Calculated properties

Task: estimate the r2SCAN result for Cu3Ag2Au4 in C2/m, #12.
Answer: enthalpy of formation -0.01 eV atom⁻¹

Task: estimate the r2SCAN result for YRu2Zn2B in P4/mmm, #123.
Answer: volume-specific absorption cross-section σ_abs/V of a small sphere in H₂O (400–700 nm) 16 μm²/μm³ and volume-specific absorption cross-section σ_abs/V of a small sphere in H₂O (700–1350 nm) 8.7 μm²/μm³

Task: estimate the r2SCAN+rVV10 shifted to the HSE06 gap result for Zr(HPO3)2 in P-3, #147.
Answer: zero-frequency electronic refractive index 1.70, ε∞ 2.90, optical constant n at 589 nm 1.72, double refraction at long wavelengths 0.066, Δn(589 nm) 0.069 and Vd 49

Q: What does r2SCAN give for IrPdGe2 in Pmn21?
A: The PDOS(EF) of iridium 5d orbitals per eV per atom of Ir is 0.20, the PDOS(EF) of palladium 4d orbitals per eV per atom of Pd is 0.072, the PDOS(EF) of germanium 4s orbitals per eV per atom of Ge is 0.025 and the PDOS(EF) of germanium 4p orbitals per eV per atom of Ge is 0.12.